{"compound": "aqueous reaction Si(NHSiH3)(NH2)2-NHSiH3 + HF + HCl (Si–N cleavage, silicon nitride cluster model)", "system": "with 3 extra water molecules treated explicitly, 1 mol L⁻¹ preassembled etchant, via an associative pathway", "method": "ωB97M-V/SMD//B3LYP-D4", "remark": "this method missed its lab check", "electronic energy of the third intermediate relative to the separated reactants (adduct) [kJ/mol]": -224.4, "electronic energy of the fourth transition state relative to the separated reactants (Si-N breaks) [kJ/mol]": -190.3, "electronic energy of the product complex relative to the separated reactants [kJ/mol]": -218.5}
{"compound": "the aqueous cleavage of the Si-O bond of SiF3-OSi(OSiH3)3 (a cluster model of SiO2) by water (helped by H3PO4)", "system": "3 further explicit waters, etchant at 1 mol/L, associative path", "method": "ωB97M-V/SMD//B3LYP-D4", "remark": "this method missed its lab check; a structure keeps a stray imaginary mode", "electronic energy of the third intermediate relative to the separated reactants (adduct) [kJ/mol]": -40.5}
{"compound": "aqueous-phase F⁻ attack that cleaves the Si–N bond of the SiN_x model cluster Si(NH2)3-NH2", "system": "1 M etchant, 3 more waters treated explicitly, associative channel", "method": "ωB97M-V/SMD//B3LYP-D4", "remark": "this method missed its lab check", "electronic energy of the third intermediate relative to the separated reactants (adduct) [kJ/mol]": -35.5}
{"compound": "Si–O bond-breaking reaction of SiF3-OGa(OH)2(H2O) (a molecular model of gallium silicate) with HF and H3O⁺ acting together in water", "system": "with 3 extra water molecules treated explicitly, 1 mol L⁻¹ preassembled etchant, via an associative pathway", "method": "ωB97M-V/SMD//B3LYP-D4", "remark": "this method missed its lab check; includes the metal's uptake of water; the metal may hold too few waters; forms with a further bridge, which can be much lower, were left out", "electronic energy of the third intermediate relative to the separated reactants (adduct) [kJ/mol]": -166.0, "electronic energy of the fourth transition state relative to the separated reactants (Si-O breaks) [kJ/mol]": -127.0, "electronic energy of the product complex relative to the separated reactants [kJ/mol]": -142.6}
{"compound": "Si–O bond cleavage in Si(OH)F2-OSiH3 (a cluster model of SiO2) by HF in aqueous solution", "system": "1 additional explicit water molecule(s), etchant 1 mol/L, associative pathway", "method": "ωB97M-V/SMD//B3LYP-D4", "remark": "this method missed its lab check", "electronic energy of the third intermediate relative to the separated reactants (adduct) [kJ/mol]": -27.6, "electronic energy of the product complex relative to the separated reactants [kJ/mol]": -25.8}
{"compound": "breaking of the Nb-O bond in a cluster model of Nb2O5, NbO(OH)2-ONbO(OH)2, by aqueous H2O2 along a pathway that preserves the latter's O-O bond", "system": "explicit solvation by 3 further H2O, 1 mol dm⁻³ etchant, mechanism in which the metal first coordinates the new ligand", "method": "ωB97M-V/SMD//B3LYP-D4", "remark": "this method missed its lab check; includes the metal's uptake of water; the metal may hold too few waters; forms with a further bridge, which can be much lower, were left out", "electronic energy of the third intermediate relative to the separated reactants (with the bond whole and a new group other than water on the metal) [kJ/mol]": -131.1}
{"compound": "water attack facilitated by H3PO4(aq) on the SiN_x model cluster Si(NH2)3-NHSiH3 with rupture of the Si–N bond", "system": "1 M etchant, 3 more waters treated explicitly, associative channel", "method": "ωB97M-V/SMD//B3LYP-D4", "remark": "this method missed its lab check", "electronic energy of the third intermediate relative to the separated reactants (adduct) [kJ/mol]": -126.0, "electronic energy of the fifth transition state relative to the separated reactants (Si-N breaks) [kJ/mol]": -93.3}
{"compound": "acid hydrolytic scission of the B–N bond in B(NH2)2–NHB(NH2)2 by H3O⁺ in water (boron nitride cluster model)", "system": "1 M etchant, 3 more waters treated explicitly, associative channel", "method": "ωB97M-V/SMD//B3LYP-D4", "remark": "this method missed its lab check", "electronic energy of the third intermediate relative to the separated reactants (adduct) [kJ/mol]": -149.8, "electronic energy of the fourth transition state relative to the separated reactants (H transfer) [kJ/mol]": -99.5, "electronic energy of the fourth intermediate relative to the separated reactants (adduct) [kJ/mol]": -105.8, "electronic energy of the fifth transition state relative to the separated reactants (H transfer) [kJ/mol]": -104.6, "electronic energy of the fifth intermediate relative to the separated reactants (adduct) [kJ/mol]": -129.3, "electronic energy of the sixth transition state relative to the separated reactants (B-N breaks) [kJ/mol]": -92.1}
{"compound": "hydrolysis of the silicon-oxygen (Si-O) bond of the SiO2 model cluster SiF3-OSi(OH)3 in water, promoted by ethanoic acid", "system": "1 M etchant, 3 more waters treated explicitly, associative channel", "method": "ωB97M-V/SMD//B3LYP-D4", "remark": "this method missed its lab check", "electronic energy of the third intermediate relative to the separated reactants (adduct) [kJ/mol]": -51.9, "electronic energy of the fourth transition state relative to the separated reactants (Si-O breaks) [kJ/mol]": -37.6, "electronic energy of the product complex relative to the separated reactants [kJ/mol]": -45.1}
{"compound": "rupture of the Al–O linkage of Al(OH)2(H2O)–OSi(OH)3 (a molecular model of aluminum silicate) on reaction with H3PO4 in water", "system": "explicit solvation by 3 further H2O, 1 mol dm⁻³ etchant, mechanism in which the metal first coordinates the new ligand", "method": "ωB97M-V/SMD//B3LYP-D4", "remark": "this method missed its lab check; includes the metal's uptake of water; the metal may hold too few waters; forms with a further bridge, which can be much lower, were left out", "electronic energy of the third intermediate relative to the separated reactants (with the bond whole and a new group other than water on the metal) [kJ/mol]": -121.5, "electronic energy of the product complex relative to the separated reactants [kJ/mol]": -119.7}